tetragonal SnZnK2Se4 [P4/nbm] by r2SCAN => density ρ 4.36 g/cm^3, signed distance to the hull of all other phases (positive above) 0 meV per atom, cohesive energy 3.07 eV/atom
monoclinic HfSi2O3N2 [Cm] by r2SCAN => density ρ 5.10 g/cm^3, signed distance to the hull of all other phases (positive above) 147 meV per atom, cohesive energy 6.65 eV/atom
Sb2PTe3I3 [P31m] by rev-vdW-DF2 => theoretical band gap 0.76 eV
Zr3B4N [R-3m], (01-15) surface by PBEsol => E_vac − E_F 3.55 eV